Simulation summary

Task: estimate the WC result for alpha-Ta.
Answer: density of states N(E) averaged over approximately EF ± 0.4 eV 1.271 states/eV per atom

Task: estimate the LDA result for Al substituting for Si (site 3 of 4) in IrPt2PdSi4 in Pm (1 in every 16 substituted).
Answer: density of states N(E) averaged over approximately EF ± 0.4 eV 0.217 states/eV per atom

Q: What does PBEsol give for rock-salt CsH in Fm-3m?
A: The unit-cell parameter a is 6.248 angstrom, the volumetric mass density is 3.647 g/cm³, the mean NN distance is 3.124 angstrom and the mean separation ⟨d⟩ between cesium and its 6 closest neighbors is 3.124 angstrom.
Experimentally, it has a = 6.38 Å (NaCl type (B1)) and a density of 3.42 g/cm³ (rock salt, direct determination).

Task: estimate the PBEsol result for HfZr2In3C6 in Pm.
Answer: density of states N(E) averaged over approximately EF ± 0.4 eV 0.446 states/eV per atom and enthalpy of mixing ΔH_mix from the P2/m end members ZrInC2 and HfInC2 -1.608 meV per atom

Task: estimate the MACE-MPA-0 (machine-learned potential) result for CuAl4(0 0 1) in I4/m (3.9 Å thick film).
Answer: surface formation energy 0.9 J/m²

Q: What does PBEsol give for Fe substituting for Cd in CdCr2Se4 in I41/amd (1 in every 4 substituted)?
A: The total magnetization of the cell is 28 Bohr magnetons and the largest atomic spin magnetic moment is 3.109 Bohr magnetons.

Task: estimate the PBEsol result for CsRbB2C14 in Imm2.
Answer: mean separation ⟨d⟩ between rubidium and its 12 closest neighbors 3.199 angstrom

Task: estimate the PBE result for In substituting for Ge in a sheet of SnGeSe4 (16.7% In).
Answer: vacuum work function 5.9 eV

Q: What does WC give for eta2-AlCu(1 0 0) in C2/m (6.0 Å thick film) (remark: doubtful: it includes the strain energy of another functional's geometry)?
A: The surface formation energy is 1.8 J/m².

Q: What does r2SCAN give for a neutral Fe-site vacancy (next to 4 Co and 8 Cu) in Fe2Co3Cu3 in P4mm (supercell size: 32 atoms, reference: pure elements) (remark: doubtful: it includes the strain energy of another functional's geometry)?
A: The formation energy is 1.2 eV.

Task: estimate the LDA result for a 2D form of PbF4 in I4/mmm (1L nanosheet).
Answer: valence band maximum below the vacuum level 10.8 eV

Q: What does LDA give for Li3Ga2 in R-3m?
A: The density of states N(E) averaged over approximately EF ± 0.2 eV is 0.192 states/eV per atom.

Q: What does HSE03 give for a 2D form of FeCl3 (remark: not the ground state)?
A: The calculated band gap is 2.6 eV.

Task: estimate the r2SCAN result for Sn substituting for Ta in Ta2O5 in C2/m (12.5% Sn).
Answer: total magnetization of the cell 1 Bohr magnetons and largest atomic spin magnetic moment 0.466 Bohr magnetons

Q: What does r2SCAN give for OsSb2(1 0 0) in Pnnm (14.9 Å thick film)?
A: The surface formation energy is 2.0 J/m².

Task: estimate the PBE result for the (10-10) surface of layered hexagonal AlN in P63/mmc (8.6 Å film).
Answer: surface formation energy 1.8 J/m²

Task: estimate the AM05 result for As substituting for O (site 3 of 3) in ordered Sn0.75Ge0.25O2 in Immm (1 in every 16 substituted) (remark: doubtful).
Answer: total magnetization of the cell 0.380 Bohr magnetons and largest atomic spin magnetic moment 0.051 Bohr magnetons

Q: What does PET-MAD-S 1.6 (machine-learned potential) give for ordered PdSi0.5Ge0.5 in Pmc21?
A: The V/N is 15 A^3/atom.

Task: estimate the SevenNet-0+D3(BJ) (machine-learned potential) result for a neutral Hf-on-Ge antisite (site 1 of 2) in HfZrGe2O8 in I-4 (24-atom cell, from the pure elements).
Answer: formation energy -4.9 eV

Task: estimate the r2SCAN result for a slab cut parallel to the (110) plane of Fe3Al (about 8 Å thick, with lithium in place of the outermost iron) (remark: doubtful).
Answer: vacuum work function 3.4 eV

Task: estimate the PBE result for Bi substituting for Ge (next to 2 Si and 2 Sn) in ordered Sn0.125Si0.375Ge0.5 in Amm2 (1 in every 16 substituted) (remark: doubtful).
Answer: substitution energy 1.3 eV

Task: estimate the MACE-MPA-0+D3(BJ) (machine-learned potential) result for Hg4Cd4Se4Te3S in Imm2.
Answer: ΔEf -0.3 eV/atom

Task: estimate the PET-MAD-S 1.6 (machine-learned potential) result for As substituting for Sb in SrCuSb in P63/mmc (1 in 8).
Answer: substitution energy -0.2 eV

Q: What does LDA give for a sheet of Pd2Pt2Br7Cl (remark: doubtful: it includes the strain energy of another functional's geometry)?
A: The mixing energy relative to isostructural PdPtCl4 and PdPtBr4 sheets is 4.331 meV per atom.

Task: estimate the MACE-MPA-0 (machine-learned potential) result for ordered Mg0.8Zn0.2O(1 0 0) in C2/m (12.9 Å thick film).
Answer: surface formation energy 2.6 J/m²

Q: What does r2SCAN give for a neutral As vacancy in BaZnAsF in P4/nmm (32-atom cell, from the pure elements) (remark: doubtful)?
A: The formation energy is 3.0 eV.

Q: What does RPBE give for the (11-20) surface of NaMoO2 in R-3m (5.6 Å film) (remark: doubtful: it includes the strain energy of another functional's geometry)?
A: The surface formation energy is 0.6 J/m².

Task: estimate the PBEsol result for Te substituting for Br in Cs2PdBr4 in P4/mmm (1 in 16).
Answer: substitution energy 2.2 eV

Q: What does r2SCAN give for In2O3 in C2/m?
A: The unit-cell parameter a is 12.14 angstrom, the cell length b is 3.313 angstrom, the lattice parameter c is 6.876 angstrom, the volumetric mass density is 6.949 g/cm³, the mean NN distance is 2.090 angstrom and the β (conventional cell) is 106.3 degrees.
Measurements on In2O3 (D5_3, Ia-3) find a density of 7.179 g/cm³.

Q: What does PBEsol give for Co substituting for Ru in TiNbRu2 in P4/mmm (1 in 16)?
A: The total magnetization of the cell is 2.103 Bohr magnetons and the largest atomic spin magnetic moment is 1.360 Bohr magnetons.

Q: What does PBEsol give for the (11-20) surface of HfZr in P-6m2 (4.8 Å film)?
A: The surface formation energy is 1.9 J/m².

Task: estimate the PBEsol result for V2ZnAl in P4/mmm.
Answer: unit-cell parameter a 2.591 angstrom, lattice parameter c 8.056 angstrom, volumetric mass density 5.963 g/cm³, mean NN distance 2.591 angstrom and minimum atomic pair distance r_min 2.591 angstrom